Computed values

| Formula | System | Method | Remark | Result |
|---|---|---|---|---|
| amorphous Si<sub>3</sub>N<sub>4</sub> with surface densities of 4.3 NH<sub>2</sub> and 4.3 NH per nm² | bis(cyclopentadienyl)cobalt adsorbed, 1.16 nm² supercell, gas pressure 10 Pa | transition-state theory on r2SCAN+rVV10 | not checked against measurements; one patch of a glass that a learned potential made; the slab has a lower form | log10 of the equilibrium fractional coverage by the intact molecule, ignoring reactions (250 °C) -6.6 |
| amorphous SiO<sub>2</sub> with 4.1×10¹⁴ OH/cm² | MoOF4 adsorbed on a full inhibitor layer of (dimethylamino)trimethylsilane (bound by SiMe3(NMe2) + H* → SiC3H9* + C2H7N; 2.8 per nm²), 1.45 nm² supercell, gas pressure 10 Pa | transition-state theory on optB88-vdW//r2SCAN+rVV10 | not checked against measurements; one patch of a glass that a learned potential made; the slab has a lower form; with estimated vibrations | log10 of the equilibrium fractional coverage by the intact molecule, ignoring reactions (400 °C) -8.5 |
| bare Ru(0001) | RuO4 adsorbed on a full inhibitor layer of butylphosphonic acid (bound by BuPO3H2 → PC4H10O3* + ½ H2; 5.7 per nm²), 1.57 nm² cell, gas at 10 Pa | transition-state theory on rev-vdW-DF2//r2SCAN+rVV10 | not checked against measurements; each molecule is taken to wait as the bound ion; the adsorbed precursor is ionized, so this holds only at about one per cell; the reference layer relaxed to a lower form; with estimated vibrations | log10 of the equilibrium fractional coverage by the intact molecule, ignoring reactions (250 °C) -2.6 |
| bare W(110) | dichlorobis(cyclopentadienyl)hafnium adsorbed on a full inhibitor layer of (dimethylamino)trimethylsilane (bound by SiMe3(NMe2) → SiC5H14N* + ½ H2; 2.0 per nm²), less one molecule per cell,, 1.48 nm² cell, gas at 10 Pa | transition-state theory on rev-vdW-DF2//r2SCAN+rVV10 | not checked against measurements; with estimated vibrations | log10 of the equilibrium fractional coverage by the intact molecule, ignoring reactions (250 °C) 0.0 |